First-principles data

formula & functional & remark & result \\
\hline
L12 CuAu3(100)/TiSi2(010) (Cmcm) interface & r²SCAN+rVV10 & - & W_sep 3.15 J m⁻²; shortest distance across the interface 2.35 Å; contact potential difference (CPD) 0.688 eV \\
cubic PrN(100)/cubic MgS(100) interface & r²SCAN+rVV10 & - & W_sep 1.34 J m⁻²; shortest distance across the interface 2.52 Å; interface dipole -1.82 eV \\
zircon-type ZrSiO4(101)/Sb(0001) interface & r²SCAN+rVV10 & this method failed a lab check: a work of adhesion's change between two substrates & W_sep 0.430 J m⁻²; adhesion energy W_ad (capped at twice the metal's surface energy) 0.434 J m⁻²; equilibrium wetting angle θ_eq 63.6 ° \\
D03 LaMg3(100)/orthorhombic Co2Si(001) interface & r²SCAN+rVV10 & - & W_sep 3.11 J m⁻²; shortest distance across the interface 2.51 Å; contact potential difference (CPD) -1.66 eV \\
palmierite-type Ba3V2O8(0001)/orthorhombic TlAgTe(001) interface & r²SCAN+rVV10 & - & W_sep 0.454 J m⁻²; shortest distance across the interface 2.49 Å; interface dipole -1.86 eV \\
anti-rutile-type Ti2N(110)/Cr(110) interface & r²SCAN+rVV10 & - & W_sep 3.29 J m⁻²; adhesion energy W_ad (capped at twice the metal's surface energy) 3.29 J m⁻²; equilibrium wetting angle θ_eq 87.1 °; equilibrium interfacial distance d_0 1.83 Å \\
tetragonal ZnSnP2(110)/cubic KCl(110) interface & r²SCAN+rVV10 & - & W_sep 0.334 J m⁻²; shortest distance across the interface 2.54 Å; interface dipole 1.31 eV \\
c-BN(110)/rhombohedral YOF(0001) interface & r²SCAN+rVV10 & - & W_sep 0.454 J m⁻²; shortest distance across the interface 1.46 Å; interface dipole 1.63 eV \\
monoclinic NbAs2(20-1)/rutile RuO2(110) interface & r²SCAN+rVV10 & - & W_sep 1.67 J m⁻²; shortest distance across the interface 1.78 Å; contact potential difference (CPD) -0.504 eV \\
hexagonal PtSn(10-10)/orthorhombic CaZrO3(100) interface & r²SCAN+rVV10 & this method failed a lab check: work of separation & W_sep 1.06 J m⁻² \\
P-3m1 Ag2F(10-10) on P6/mmm ThNi2(10-11) & r²SCAN+rVV10 & - & W_sep 3.09 J m⁻²; shortest distance across the interface 2.19 Å; contact potential difference (CPD) 1.61 eV \\
chalcopyrite ZnSnSb2(100)/monoclinic TaON(11-1) interface & r²SCAN+rVV10 & - & W_sep 0.324 J m⁻²; shortest distance across the interface 2.09 Å; interface dipole 0.0356 eV \\
monoclinic LaNbO4(22-1)/hexagonal CdS(10-10) interface, coincidence cell 2 & r²SCAN+rVV10 & - & W_sep 0.828 J m⁻²; shortest distance across the interface 2.13 Å; interface dipole -0.728 eV \\
R-3m Ba3As2O8(0001) on Fm-3m ZrO2(111) & r²SCAN+rVV10 & - & W_sep 0.330 J m⁻²; shortest distance across the interface 2.92 Å; interface dipole -0.343 eV \\
Pnma Mg2SiO4(101) on Pnma CaH2(001) & r²SCAN+rVV10 & - & W_sep 1.96 J m⁻²; shortest distance across the interface 1.85 Å; interface dipole -0.585 eV \\
monoclinic Zn2V2O7(110)/tetragonal Li2CN2(101) interface, coincidence cell 2 & r²SCAN+rVV10 & - & W_sep 0.777 J m⁻²; shortest distance across the interface 1.88 Å; interface dipole 0.977 eV \\
cubic DyH2(111)/tetragonal InGaSb2(112) [zincblende (110)] interface, coincidence cell 3 & r²SCAN+rVV10 & this method failed a lab check: work of separation & W_sep 1.24 J m⁻² \\
rock salt-type ZrN(001)/Mg(0001) interface & r²SCAN+rVV10 & - & W_sep 1.31 J m⁻²; adhesion energy W_ad (capped at twice the metal's surface energy) 1.31 J m⁻²; equilibrium wetting angle θ_eq 11.2 °; equilibrium interfacial distance d_0 2.46 Å \\
rock salt-type NbN(001)/Ag(001) interface & r²SCAN+rVV10 & - & W_sep 1.57 J m⁻²; adhesion energy W_ad (capped at twice the metal's surface energy) 1.57 J m⁻²; equilibrium wetting angle θ_eq 77.9 °; equilibrium interfacial distance d_0 2.42 Å \\
cubic Ca(110)/monoclinic Cu2SiSe3(010) interface & r²SCAN+rVV10 & this method failed a lab check: work of separation & W_sep 2.11 J m⁻² \\
scheelite-type ZrGeO4(001)/rhombohedral Ga2O3(10-11) interface & r²SCAN+rVV10 & - & W_sep 1.45 J m⁻²; shortest distance across the interface 1.85 Å; interface dipole -0.628 eV \\
F-43m GaAs(110) on P213 ZrOS(110) & r²SCAN+rVV10 & - & W_sep 1.22 J m⁻²; shortest distance across the interface 2.43 Å; interface dipole 0.211 eV \\
tetragonal ZrAl3(001)/tetragonal Fe2B(101) interface & r²SCAN+rVV10 & - & W_sep 3.44 J m⁻²; shortest distance across the interface 2.25 Å; contact potential difference (CPD) 0.0816 eV \\
tetragonal TiGa3(101)/trigonal SiTe2(10-10) interface, coincidence cell 3 & r²SCAN+rVV10 & - & W_sep 1.63 J m⁻²; shortest distance across the interface 2.40 Å; contact potential difference (CPD) 0.0983 eV \\